Task: estimate the HSE06 result for Mo3Fe (Pm-3n) (on the lattice of V3Fe) (remark: doubtful).
Answer: DOS within ~0.2 eV of EF 0.458 states/eV per atom

Task: estimate the MN15-L result for tetragonal Y2Ga2Sn2N (I4/mmm).
Answer: DOS within ~0.2 eV of EF 0.368 states/eV per atom

Task: estimate the PBEsol result for In3AlNSb3 (P3m1).
Answer: DOS within ~0.2 eV of EF 0.198 states/eV per atom

Task: estimate the r²SCAN result for tetragonal HfCrIr6 (P4/mmm).
Answer: DOS within ~0.2 eV of EF 0.679 states/eV per atom, spin polarization near the Fermi level 32.16 % and highest spin moment of any atom 2.208 μB

Task: estimate the TPSS result for tetragonal Ti3Fe2Pd (P4/mmm) (biaxial ε∥ = +3%, (001) plane).
Answer: DOS within ~0.2 eV of EF 0.887 states/eV per atom

Task: estimate the TM result for orthorhombic NbWMo2Rh2 (Imm2).
Answer: DOS within ~0.2 eV of EF 0.884 states/eV per atom

Q: What does HSE06 give for tetragonal LaNd2SnO (P4/mmm) (biaxial ε∥ = +2%, (001) plane) (remark: doubtful: the run may have ended in a false, metastable or unconverged electronic or spin state)?
A: The DOS within ~0.2 eV of EF is 0.826 states/eV per atom, the spin polarization near the Fermi level is 47.56 %, the highest spin moment of any atom is 3.185 μB and the energy relative to the unstrained structure is 54.98 meV/atom.

Q: What does PBEsol give for rhombohedral LaCoSbS (R-3m)?
A: The DOS within ~0.2 eV of EF is 0.705 states/eV per atom.

Task: estimate the r²SCAN result for tetragonal Co2TaSi2 (I4/mmm) (biaxial ε∥ = +1.2%, (100) plane).
Answer: DOS within ~0.2 eV of EF 0.425 states/eV per atom, energy relative to the unstrained structure 4.331 meV/atom and average in-plane normal stress (+ tensile, − compressive) 4.661 GPa

Task: estimate the WC+SOC result for monoclinic Pd2Cu2Sn (C2/m) (biaxial ε∥ = +3%, (001) plane).
Answer: DOS within ~0.2 eV of EF 0.405 states/eV per atom

Q: What does PBEsol give for trigonal SrLaPt2P2 (P-3m1) (+2% equibiaxial strain in (0001), other strain components zero)?
A: The DOS within ~0.2 eV of EF is 0.235 states/eV per atom, the energy relative to the unstrained structure is 15.61 meV/atom and the average in-plane normal stress (+ tensile, − compressive) is 5.805 GPa.

Task: estimate the sX-LDA result for ScTa3 (Fm-3m).
Answer: DOS within ~0.2 eV of EF 1.312 states/eV per atom and ⟨vF⟩ 4.709 10⁵ m/s

Task: estimate the PBEsol result for trigonal NiCuAl4 (P3m1) (biaxial ε∥ = -3%, (10-10) plane).
Answer: DOS within ~0.2 eV of EF 0.339 states/eV per atom and average in-plane normal stress (+ tensile, − compressive) -6.590 GPa

Task: estimate the LDA result for SrCo3B (Imma).
Answer: DOS within ~0.2 eV of EF 1.024 states/eV per atom, spin polarization near the Fermi level -56.02 % and highest spin moment of any atom 1.186 μB

Q: What does r²SCAN give for Ag2Al (Pmmn) (-1% biaxial strain in the (001) plane)?
A: The DOS within ~0.2 eV of EF is 0.293 states/eV per atom, the energy relative to the unstrained structure is 1.474 meV/atom and the average in-plane normal stress (+ tensile, − compressive) is -1.612 GPa.

Task: estimate the OFR2 result for tetragonal TiPt5P (P4/mmm).
Answer: DOS within ~0.2 eV of EF 0.594 states/eV per atom

Q: What does r²SCAN give for cubic Hf2CrMn (Fm-3m) (uniaxial [111] strain of -1%)?
A: The DOS within ~0.2 eV of EF is 0.589 states/eV per atom, the ⟨vF⟩ is 3.515 10⁵ m/s, the spin polarization near the Fermi level is -73.07 %, the highest spin moment of any atom is 2.863 μB, the energy relative to the unstrained structure is 0.865 meV/atom and the uniaxial stress (tension positive) is -1.664 GPa.

Q: What does OFR2 give for monoclinic IrSnTe4 (P2/m)?
A: The DOS within ~0.2 eV of EF is 0.375 states/eV per atom.

Task: estimate the r²SCAN result for tetragonal ZrCoZn5 (P4/mmm) (biaxial ε∥ = -1.6%, (001) plane).
Answer: DOS within ~0.2 eV of EF 0.652 states/eV per atom, energy relative to the unstrained structure 2.171 meV/atom and average in-plane normal stress (+ tensile, − compressive) -1.062 GPa

Task: estimate the HSEsol result for monoclinic Pd4In2SnSb (Pm).
Answer: DOS within ~0.2 eV of EF 0.245 states/eV per atom

Task: estimate the r²SCAN result for permingeatite (Cu3SbSe4) (uniaxial [001] strain of +2%).
Answer: DOS within ~0.2 eV of EF 0.260 states/eV per atom, energy relative to the unstrained structure 1.137 meV/atom and uniaxial stress (tension positive) 0.841 GPa

Task: estimate the PBEsol+D3(BJ) result for tetragonal SnHgZnTe3 (I4mm) (pressurized to 1 GPa).
Answer: DOS within ~0.2 eV of EF 0.382 states/eV per atom

Task: estimate the r²SCAN result for CoPd2PtTe6 (R-3) (at 2 GPa) (remark: doubtful).
Answer: DOS within ~0.2 eV of EF 0.455 states/eV per atom

Task: estimate the r²SCAN result for tetragonal Ta4N5 (I4/m) (uniaxial [100] strain of -3%).
Answer: DOS within ~0.2 eV of EF 0.156 states/eV per atom, energy relative to the unstrained structure 17.41 meV/atom and uniaxial stress (tension positive) -16.88 GPa

Q: What does r²SCAN give for trigonal TcCl6 (P-31m)?
A: The DOS within ~0.2 eV of EF is 0.479 states/eV per atom, the spin polarization near the Fermi level is 99.94 % and the highest spin moment of any atom is 1.127 μB.

Q: What does HSE06 give for cubic Ta2MoFe (Fm-3m)?
A: The DOS within ~0.2 eV of EF is 0.205 states/eV per atom and the ⟨vF⟩ is 4.242 10⁵ m/s.

Q: What does PBEsol give for AlB3N3P (Amm2)?
A: The DOS within ~0.2 eV of EF is 0.167 states/eV per atom.

Task: estimate the r²SCAN result for monoclinic Y2FeC2 (C2/m) (NSP calculation).
Answer: DOS within ~0.2 eV of EF 0.805 states/eV per atom

Task: estimate the LDA result for tetragonal CuZnO2 (I41/amd).
Answer: DOS within ~0.2 eV of EF 0.685 states/eV per atom and highest spin moment of any atom 0.000 μB

Q: What does LAK give for rhombohedral Cu4Al (R-3m) (strained +3.6% in shear between [0001] and [11-20])?
A: The DOS within ~0.2 eV of EF is 0.302 states/eV per atom.

Q: What does BEEF-vdW give for trigonal Fe3Co2 (P-3m1)?
A: The DOS within ~0.2 eV of EF is 0.632 states/eV per atom, the spin polarization near the Fermi level is -59.49 % and the highest spin moment of any atom is 2.745 μB.

Q: What does HSE06 give for cubic UAu4Al (F-43m)?
A: The DOS within ~0.2 eV of EF is 1.083 states/eV per atom, the spin polarization near the Fermi level is 87.09 % and the highest spin moment of any atom is 2.708 μB.